Calculated properties

PtNb8Se20 (C2/m)
functional: DFT-HSE06
calculated E$_g$: 0.0 eV

Ba2 Ca1 Te2 (P4/mbm)
functional: DFT-HSE06
calculated E$_g$: 0.0 eV

Ag2 Cl8 Ru1 Sr1 (P-1)
functional: r²SCAN+rVV10
calculated E$_g$: 0.4 eV

Ag1 La1 Se1 Te1 (P2$_1$/c)
functional: DFT-HSE06
calculated E$_g$: 1.2 eV

Ag3 I1 S3 Te1 (R3m)
functional: DFT-HSE06
calculated E$_g$: 1.9 eV

SrPuO2(SeO3)2 (P-1)
functional: r²SCAN+U
calculated E$_g$: 1.6 eV

CsLiNbF6 (P312)
functional: DFT-HSE06
calculated E$_g$: 2.4 eV

B1 Fe1 Mn1 (Pnma)
functional: DFT-r2SCAN
calculated E$_g$: 0.0 eV

FeIr8 (I4/mmm)
functional: DFT-r2SCAN
calculated E$_g$: 0.0 eV

CH6MnN10 (P21/c)
functional: DFT-HSE06
calculated E$_g$: 4.0 eV

Sc3MgAu4 (R-3m)
functional: DFT-r2SCAN
calculated E$_g$: 0.0 eV

Bi2 In1 K3 S6 (C2/m)
functional: DFT-HSE06
calculated E$_g$: 2.5 eV

Fr2 H6 Ni1 (Fm-3m)
functional: DFT-HSE06
calculated E$_g$: 4.5 eV

KAg2RhF6 (R-3)
functional: DFT-HSE06
calculated E$_g$: 3.8 eV

Ca3 Cu1 O6 Rh1 (C2/c)
functional: DFT-HSE06
calculated E$_g$: 1.5 eV

Dy1 P1 Pt1 (P-6m2)
functional: DFT-r2SCAN
remark: 4f levels left out
calculated E$_g$: 0.0 eV

Cl9 Rb3 Ru2 (P6$_3$/mmc)
functional: DFT-HSE06
calculated E$_g$: 1.7 eV

Au1 K1 P1 Rb1 (P2$_1$/m)
functional: DFT-HSE06
calculated E$_g$: 1.5 eV

Cd1 Te1 (Pbca)
functional: DFT-HSE06
calculated E$_g$: 1.7 eV
experiment: Cd1 Te1 (zincblende, F-43m): band gap 1.4 eV

O9 Pt3 Sr2 (I23)
functional: DFT-HSE06
calculated E$_g$: 0.0 eV

Ag1 Pa1 Pb2 S5 (Cmc2$_1$)
functional: DFT-HSE06
calculated E$_g$: 2.0 eV

RhPt8Al2 (C2/m)
functional: DFT-r2SCAN
calculated E$_g$: 0.0 eV

Cl5 Nb3 O2 (Pnnm)
functional: DFT-r2SCAN
calculated E$_g$: 1.1 eV

Pb2GeBr6 (P-31m)
functional: DFT-HSE06
calculated E$_g$: 3.0 eV

Br1 O4 Tb1 W1 (P-1)
functional: DFT-HSE06
remark: 4f levels left out
calculated E$_g$: 3.7 eV

Mg3 Rh2 Si1 (Fd-3m)
functional: DFT-r2SCAN
calculated E$_g$: 0.0 eV

Cl8 Mn1 Pm2 (C2/m)
functional: DFT-HSE06
remark: 4f levels left out
calculated E$_g$: 4.3 eV

B4 O8 Th1 (C2/c)
functional: DFT-HSE06
calculated E$_g$: 6.9 eV

F6 Fr3 Ti1 (Immm)
functional: DFT-HSE06
calculated E$_g$: 2.6 eV

In1 Pd6 Sb1 (P4/mmm)
functional: DFT-HSE06
calculated E$_g$: 0.0 eV

S3 Tl1 U1 (Pm-3m)
functional: DFT-HSE06
calculated E$_g$: 1.6 eV

BaPdSn (P21/c)
functional: DFT-HSE06
calculated E$_g$: 0.0 eV